First-principles data

| Compound | System | Functional | Remark | Result |
|---|---|---|---|---|
| (101)-oriented alpha-cristobalite SiO$_{2}$ with a silanol number of 4.9 OH/nm2 (all single silanols) | reaction O-GaEt2* + H2O2 → O-GaEt(OEt)* + H2O (oxidant's insertion; following O-H* + GaEt3 → O-GaEt2* + C2H6; the grafted Ga is bonded to one O and one OH of the surface), in-plane supercell area of 1.63 nm² | r²SCAN+rVV10 | - | highest occupied orbital energy E$_{HOMO}$ of the unreacted slab (vacuum level at zero) -6.14 eV; lowest unoccupied energy level of the starting slab with respect to vacuum -1.47 eV; E$_{HOMO}$ − E$_{vac}$ of the slab after the reaction step with any gaseous product removed -6.65 eV; lowest unoccupied eigenvalue of the final-state slab (E$_{vac}$ = 0, any gas-phase product removed) -1.37 eV |
| Ge(110), with one H on each top Ge atom | etch step (*Ge)(*GeH)Ge(OH)2 + H2O(g) + H2O(g) → (*Ge)Ge(OH)3 + *GeH2 + H2O(g) (H2O breaking the Ge-Ge chain bond, with a second H2O as the proton's relay; once the site has reacted with 1 H2O), 1.36 nm² cell | r²SCAN+rVV10 | its k-points omit Γ, so the gap may be too wide | slab valence band maximum (VBM) including surface states, relative to vacuum, before reaction -5.01 eV; pre-reaction lowest unoccupied energy level of the slab with respect to vacuum -2.98 eV; vacuum-referenced energy of the slab's highest occupied state after reaction and desorption of any volatile product -5.02 eV; lowest unoccupied orbital energy ε$_{LUMO}$ of the slab relative to E$_{vac}$ (post-step, any volatile product removed) -3.47 eV |